wurtzite GaN (space group P63mc, No. 186), lead incorporated on the gallium sublattice, defects of charge +1 at 1×10²⁰ cm⁻³, no scattering by free electrons or holes, mean over crystal directions / r²SCAN + T-matrix and Boltzmann transport (remark: this method missed its lab check on dopants that give free carriers; the defect's scattering is probably a little low) / relative reduction in κph (300 K) 59 % / defect contribution to the thermal resistivity at 300 K 6.0 m K/kW
2H-WSe2, boron at an interstitial site, each chemical potential set to the energy per atom of the pure element / rev-vdW-DF2 with HSE06 band edges (remark: a lower state may be missing; not checked against measurements) / defect formation energy with EF halfway between the VBM and CBM 2.94 eV / stable charge state q at midgap EF 0.00 e
hydrogen interstitial defect in a-In-Zn-O, In/Zn = 5/1, +1 charge, hydroxyl H on an O linked to Zn at 1.99 Å and In at 2.18, 2.36 Å, next O at 1.67 Å from H / DFT-r2SCAN (remark: a learned potential made the glass; this method's wavenumbers just missed their lab check) / harmonic ν(O-H) 3000 1/cm / oxygen–hydrogen bond length 1.001 Å / H Bader charge 0.61 e
one Au adatom on free-standing monolayer h-BN with a four-atom hole (one N and its three neighbours) whose 6 rim atoms are replaced by O / RPBE on r²SCAN+rVV10 geometries (remark: not checked against measurements) / permeation barrier across the sheet, referenced to the landing site 1.59 eV
a-HfO2-coated a-SiO2, O atom (bonded to 2 Si at 1.62 to 1.69 Å and 1 Hf at 2.40 Å; 2.5 Å from the defect's centre; 0.8 Å into the amorphous SiO2 from the interface) at an O vacancy with added F (charge +1; 0.1 Å into the amorphous HfO2 from the interface) in a stack / PBEsol ΔSCF on HSE06 geometries (remark: atoms' shifts narrowly missed their lab check; one small model of the interface) / O 1s core-level shift (CLS) referenced to the same atom in the defect-free cell 0.68 eV / initial-state term of ΔEB(O 1s) relative to the same atom in the defect-free model 0.60 eV / final-state term of ΔEB(O 1s) relative to the same atom in the defect-free model 0.08 eV
gaseous C2F3, name: trifluorovinyl radical / CCSD(T)//ωB97X-D3(BJ) / adiabatic electron affinity Eea 2.38 eV
gas-phase dissociation InEt⁻ → In⁻ + C2H5 / ωB97M-V//ωB97X-D3(BJ) (remark: not checked against measurements; an atom's spin-orbit lowering may be too small; more diffuse functions might bind the anion more) / dissociation energy at 0 K 1.85 eV
bare RuAl(110), surface Ru atom (bonded to H, 6 Al and 4 Ru; level with the adsorbate-free surface's top heavy atom; one of 2 alike) beside reacted GeH4 (split into GeH2 (on Ru) and 2 × H (on Ru)), coverage 1.00 per nm² / PBEsol ΔSCF on r²SCAN+rVV10 geometries (remark: its lab check passed, but had no case like this; its calibration, in a metal, may not carry over; other products may be lower) / Ru 3d5/2 XPS peak position on a Fermi-referenced binding-energy scale calibrated with one measured line 278.66 eV